- monoclinic (P21/c) ZrO2 with Ca on 3.12% of the cation sites and compensating vacancies on 1.56% of the O sites, clamped to the polar phase's (111) plane at +2% biaxial strain, in its own lowest orientation, one quasi-random Zr31CaO63 cell: r2SCAN (remark: not checked against measurements) energy relative to the polar Pca21 film -10.7 meV per formula unit
- clean Ru(0001) surface, NH3 adsorbed on a full inhibitor layer of acetic acid (bound by AcOH → C2H3O2* + ½ H2; 7.6 per nm²), 1.57 nm² supercell: RPBE//r2SCAN+rVV10 (remark: r2SCAN+rVV10 missed its lab check on layers' densities and losses; includes a rearrangement of the surface) molecular adsorption energy (negative if bound) 1.02 eV